| Compound | Space group | Functional | Result |
|---|---|---|---|
| C12H14FeN4O6 | #2 | r2SCAN+rVV10 | n(Fe 3d) per atom summed over filled states 6.1; barycentre of the filled part of the Fe 3d band referenced to the valence band edge E_v -3.38 eV; n(C 2p) per atom summed over filled states 2.4; barycentre of the filled part of the C 2p band referenced to the valence band edge E_v -6.72 eV; n(O 2p) per atom summed over filled states 4.8; barycentre of the filled part of the O 2p band referenced to the valence band edge E_v -5.49 eV |
| CsRbSiSe2S | C2/m | r2SCAN+rVV10 | n(Cs 5p) per atom summed over filled states 6.0; barycentre of the filled part of the Cs 5p band referenced to the valence band edge E_v -7.74 eV; n(Rb 4p) per atom summed over filled states 6.0; barycentre of the filled part of the Rb 4p band referenced to the valence band edge E_v -10.29 eV; n(Si 3p) per atom summed over filled states 2.2; n(Se 4p) per atom summed over filled states 4.9 |
| Ti-Pd-Cu compound Ti4PdCu | #65 | r2SCAN | n(Ti 3d) per atom summed over filled states 2.9; Ti 3d-band center vs. E_F (occupied states) -1.40 eV; n(Pd 4d) per atom summed over filled states 9.3; Pd 4d-band center vs. E_F (occupied states) -3.90 eV; n(Cu 3d) per atom summed over filled states 9.7; Cu 3d-band center vs. E_F (occupied states) -3.31 eV |
| Cs2NbCl5F | #107 | r2SCAN+rVV10 | n(F 2p) per atom summed over filled states 5.5; barycentre of the filled part of the F 2p band referenced to the valence band edge E_v -6.32 eV |
| sodium silver plutonium sulfide (NaAgPuS3) | #11 | r2SCAN | n(Ag 4d) per atom summed over filled states 9.8; barycentre of the filled part of the Ag 4d band referenced to the valence band edge E_v -3.34 eV; n(Pu 6d) per atom summed over filled states 2.4; n(Pu 5f) per atom summed over filled states 5.1; barycentre of the filled part of the Pu 5f band referenced to the valence band edge E_v -1.41 eV; n(S 3p) per atom summed over filled states 4.7 |
| Tb2Nb3Ge4 | Pnma | r2SCAN | n(Tb 5d) per atom summed over filled states 2.3; Tb 5d-band center vs. E_F (occupied states) -2.40 eV; n(Nb 4d) per atom summed over filled states 4.3; Nb 4d-band center vs. E_F (occupied states) -2.00 eV; n(Ge 4s) per atom summed over filled states 1.3; Ge 4s-band center vs. E_F (occupied states) -8.94 eV |
| cesium potassium copper sulfide (CsK2CuS2) | #58 | r2SCAN+rVV10 | n(Cs 5p) per atom summed over filled states 6.0; barycentre of the filled part of the Cs 5p band referenced to the valence band edge E_v -8.78 eV; n(K 3p) per atom summed over filled states 6.0; barycentre of the filled part of the K 3p band referenced to the valence band edge E_v -13.91 eV; n(Cu 3d) per atom summed over filled states 9.8; barycentre of the filled part of the Cu 3d band referenced to the valence band edge E_v -1.46 eV |
| BaNpO2(PO4)·H2O | P21/c | r2SCAN+U | n(H 1s) per atom summed over filled states 0.3; barycentre of the filled part of the H 1s band referenced to the valence band edge E_v -7.75 eV; n(P 3p) per atom summed over filled states 1.1; barycentre of the filled part of the P 3p band referenced to the valence band edge E_v -5.79 eV; n(O 2p) per atom summed over filled states 4.9; barycentre of the filled part of the O 2p band referenced to the valence band edge E_v -3.45 eV |
| Yb-Ni-Al compound Yb4Ni6Al23 | #12 | r2SCAN | n(Al 3p) per atom summed over filled states 2.1; Al 3p-band center vs. E_F (occupied states) -3.70 eV |
| MgZrRh2 | P4/mmm | r2SCAN | n(Zr 4d) per atom summed over filled states 2.9; Zr 4d-band center vs. E_F (occupied states) -3.17 eV; n(Rh 4d) per atom summed over filled states 8.5; Rh 4d-band center vs. E_F (occupied states) -2.83 eV |
| strontium scandium rhodium oxide (Sr2ScRhO5) | #36 | r2SCAN | n(Sc 3d) per atom summed over filled states 1.3; barycentre of the filled part of the Sc 3d band referenced to the valence band edge E_v -3.56 eV; n(Rh 4d) per atom summed over filled states 7.4; barycentre of the filled part of the Rh 4d band referenced to the valence band edge E_v -2.35 eV; n(O 2p) per atom summed over filled states 5.1; barycentre of the filled part of the O 2p band referenced to the valence band edge E_v -3.13 eV |
| NaNi(SO4)F | #15 | r2SCAN+U | n(Ni 3d) per atom summed over filled states 8.2; barycentre of the filled part of the Ni 3d band referenced to the valence band edge E_v -2.06 eV; n(S 3p) per atom summed over filled states 1.2; barycentre of the filled part of the S 3p band referenced to the valence band edge E_v -6.39 eV; n(O 2p) per atom summed over filled states 5.0; barycentre of the filled part of the O 2p band referenced to the valence band edge E_v -3.10 eV |
| Y-Co-In compound Y12Co6In | #204 | r2SCAN | n(In 5p) per atom summed over filled states 2.8; In 5p-band center vs. E_F (occupied states) -1.36 eV |
| Na3La2NpTe6 | C2/m | r2SCAN+rVV10 | n(La 5d) per atom summed over filled states 1.8; n(La 4f) per atom summed over filled states 0.2; barycentre of the filled part of the La 4f band referenced to the valence band edge E_v -1.33 eV; n(Np 6d) per atom summed over filled states 1.9; n(Np 5f) per atom summed over filled states 4.2; barycentre of the filled part of the Np 5f band referenced to the valence band edge E_v -0.42 eV |
| manganese vanadium fluoride (MnVF5) | #71 | r2SCAN+U | n(Mn 3d) per atom summed over filled states 5.1; barycentre of the filled part of the Mn 3d band referenced to the valence band edge E_v -2.92 eV; n(V 3d) per atom summed over filled states 2.9; barycentre of the filled part of the V 3d band referenced to the valence band edge E_v -2.45 eV; n(F 2p) per atom summed over filled states 5.7; barycentre of the filled part of the F 2p band referenced to the valence band edge E_v -5.10 eV |
| Sc3CSb | #221 | r2SCAN | n(Sc 3d) per atom summed over filled states 1.9; Sc 3d-band center vs. E_F (occupied states) -2.61 eV; n(C 2p) per atom summed over filled states 3.5; C 2p-band center vs. E_F (occupied states) -3.14 eV; n(Sb 5s) per atom summed over filled states 1.5; Sb 5s-band center vs. E_F (occupied states) -10.58 eV |
| EuNpO4(OH)·H2O | #2 | r2SCAN | n(Np 5f) per atom summed over filled states 3.7; Np 5f-band center vs. E_F (occupied states) -2.07 eV; n(O 2p) per atom summed over filled states 4.6; O 2p-band center vs. E_F (occupied states) -3.33 eV; n(H 1s) per atom summed over filled states 0.3; H 1s-band center vs. E_F (occupied states) -7.63 eV |
| Nb4SnC2Te | #187 | r2SCAN | n(Nb 4d) per atom summed over filled states 4.2; Nb 4d-band center vs. E_F (occupied states) -3.43 eV; n(Sn 5s) per atom summed over filled states 1.4; Sn 5s-band center vs. E_F (occupied states) -7.89 eV; n(Sn 5p) per atom summed over filled states 2.7; Sn 5p-band center vs. E_F (occupied states) -3.28 eV |
| LaTeO4F | C2/m | r2SCAN | n(Te 5p) per atom summed over filled states 1.3; barycentre of the filled part of the Te 5p band referenced to the valence band edge E_v -3.81 eV; n(O 2p) per atom summed over filled states 4.9; barycentre of the filled part of the O 2p band referenced to the valence band edge E_v -1.40 eV; n(F 2p) per atom summed over filled states 5.5; barycentre of the filled part of the F 2p band referenced to the valence band edge E_v -1.54 eV |
| C20H14F4I2N2O4 | #2 | r2SCAN+rVV10 | n(C 2p) per atom summed over filled states 2.6; barycentre of the filled part of the C 2p band referenced to the valence band edge E_v -5.41 eV; n(H 1s) per atom summed over filled states 0.7; barycentre of the filled part of the H 1s band referenced to the valence band edge E_v -5.81 eV; n(O 2p) per atom summed over filled states 4.4; barycentre of the filled part of the O 2p band referenced to the valence band edge E_v -4.03 eV |
| Ca-Y-Ag compound Ca2YAg3 | #65 | r2SCAN | n(Y 4d) per atom summed over filled states 2.3; Y 4d-band center vs. E_F (occupied states) -1.69 eV; n(Ag 4d) per atom summed over filled states 9.8; Ag 4d-band center vs. E_F (occupied states) -5.07 eV |
| hafnium gallium silicide (HfGaSi) | #63 | r2SCAN | n(Hf 5d) per atom summed over filled states 3.3; Hf 5d-band center vs. E_F (occupied states) -2.65 eV; n(Ga 4s) per atom summed over filled states 1.0; Ga 4s-band center vs. E_F (occupied states) -6.30 eV; n(Ga 4p) per atom summed over filled states 2.1; Ga 4p-band center vs. E_F (occupied states) -3.31 eV |
| Hf-Ti-Ga compound HfTiGa2 | #123 | r2SCAN | n(Ga 4p) per atom summed over filled states 2.3; Ga 4p-band center vs. E_F (occupied states) -3.23 eV |
| Ba6PtIn2O | Fm-3m | r2SCAN | n(Ba 5p) per atom summed over filled states 5.9; Ba 5p-band center vs. E_F (occupied states) -14.32 eV; n(Pt 5d) per atom summed over filled states 9.5; Pt 5d-band center vs. E_F (occupied states) -3.42 eV; n(In 5s) per atom summed over filled states 1.7; In 5s-band center vs. E_F (occupied states) -4.71 eV |
| Y4SnSb2 | I-42d | r2SCAN+rVV10 | n(Y 4d) per atom summed over filled states 2.1; Y 4d-band center vs. E_F (occupied states) -2.32 eV; n(Sn 5s) per atom summed over filled states 1.3; Sn 5s-band center vs. E_F (occupied states) -7.65 eV; n(Sn 5p) per atom summed over filled states 3.2; Sn 5p-band center vs. E_F (occupied states) -2.10 eV |
| yttrium aluminum germanide (YAlGe2) | #139 | r2SCAN | n(Ge 4p) per atom summed over filled states 2.8; Ge 4p-band center vs. E_F (occupied states) -3.02 eV |
| LaNiAgGe2 | I-4m2 | r2SCAN | n(La 5d) per atom summed over filled states 2.2; La 5d-band center vs. E_F (occupied states) -2.49 eV; n(La 4f) per atom summed over filled states 0.2; La 4f-band center vs. E_F (occupied states) -1.84 eV; n(Ni 3d) per atom summed over filled states 8.9; Ni 3d-band center vs. E_F (occupied states) -1.46 eV |
| Sc-Zr-Pd-Au compound ScZrPdAu | #25 | r2SCAN | n(Sc 3d) per atom summed over filled states 1.8; Sc 3d-band center vs. E_F (occupied states) -2.36 eV; n(Zr 4d) per atom summed over filled states 3.1; Zr 4d-band center vs. E_F (occupied states) -2.15 eV; n(Pd 4d) per atom summed over filled states 9.2; Pd 4d-band center vs. E_F (occupied states) -3.65 eV |
| ThBe13 | Fm-3c | r2SCAN | n(Th 6d) per atom summed over filled states 2.8; Th 6d-band center vs. E_F (occupied states) -2.75 eV; n(Th 5f) per atom summed over filled states 0.4; Th 5f-band center vs. E_F (occupied states) -2.03 eV |
| YCoBN | #129 | r2SCAN | n(N 2p) per atom summed over filled states 4.1; N 2p-band center vs. E_F (occupied states) -4.35 eV |
| YTi(PO4)2 | C2 | r2SCAN+U | n(O 2p) per atom summed over filled states 5.0; barycentre of the filled part of the O 2p band referenced to the valence band edge E_v -4.95 eV |
| potassium radium americium oxide (K3Ra2AmO6) | #12 | r2SCAN | n(K 3p) per atom summed over filled states 5.9; barycentre of the filled part of the K 3p band referenced to the valence band edge E_v -13.51 eV; n(Am 6d) per atom summed over filled states 1.6; barycentre of the filled part of the Am 6d band referenced to the valence band edge E_v -2.70 eV; n(Am 5f) per atom summed over filled states 5.8; barycentre of the filled part of the Am 5f band referenced to the valence band edge E_v -1.21 eV |